Compound	Case	Functional	Remark	Result
gaseous Co(NMe2)	name: (dimethylamido)cobalt	B2GP-PLYP-D3(BJ)//ωB97X-D3(BJ)	not checked against measurements; a ground state's spin is unsure	adiabatic ionisation potential (AIP) 6.22 eV; vertical electron affinity EA_v 0.87 eV; electron affinity (adiabatic) 1.07 eV
gaseous CHFBr	name: bromofluoromethyl radical	r2SCAN-D4//ωB97X-D3(BJ)	-	adiabatic ionisation potential (AIP) 8.40 eV
gaseous Ru(CO)2(CNMe)	name: dicarbonyl(methyl isocyanide)ruthenium	ωB97M-V//ωB97X-D3(BJ)	not checked against measurements; unsure, as CCSD(T) disagrees	adiabatic ionisation potential (AIP) 6.24 eV
gaseous GaMe2(NHtBu)	name: (tert-butylamido)dimethylgallium	B2GP-PLYP-D3(BJ)//ωB97X-D3(BJ)	not checked against measurements	adiabatic ionisation potential (AIP) 7.67 eV
gaseous NiCl(AsH3)	name: (arsine)chloronickel	ωB97M-V//ωB97X-D3(BJ)	not checked against measurements	adiabatic ionisation potential (AIP) 8.25 eV
gaseous SnOF	name: fluorooxotin	B2GP-PLYP-D3(BJ)//ωB97X-D3(BJ)	not checked against measurements; a ground state's spin is unsure	adiabatic ionisation potential (AIP) 9.99 eV
gaseous CH3CH2CH2CH2CH2CHNH2	-	ωB97M-V//ωB97X-D3(BJ)	not checked against measurements	adiabatic ionisation potential (AIP) 5.42 eV
gaseous MnOCl2	name: dichlorooxomanganese	ωB97M-V//ωB97X-D3(BJ)	not checked against measurements	adiabatic IE with rearrangement upon ionization 10.24 eV; vertical electron affinity EA_v 2.99 eV
gaseous P(iPr)Cl	name: chloro(isopropyl)phosphorus	ωB97M-V//ωB97X-D3(BJ)	not checked against measurements	adiabatic ionisation potential (AIP) 7.77 eV
gaseous BCpCl	name: chloro(cyclopentadienyl)boron	ωB97M-V//ωB97X-D3(BJ)	not checked against measurements	adiabatic ionisation potential (AIP) 4.89 eV
gaseous CFCl3	name: trichlorofluoromethane	CCSD(T)//ωB97X-D3(BJ)	not checked against measurements	adiabatic IE to a weakly bound cationic complex of fragments 11.21 eV; AEA (highly stretched anion) 0.80 eV; negative-ion vertical detachment energy (ion considerably stretched) 2.75 eV
gaseous Co(CO)(NO)(CNMe)	name: carbonyl(methyl isocyanide)(nitrosyl)cobalt	ωB97M-V//ωB97X-D3(BJ)	not checked against measurements; spin-contaminated	adiabatic ionisation potential (AIP) 6.39 eV; vertical electron affinity EA_v 0.10 eV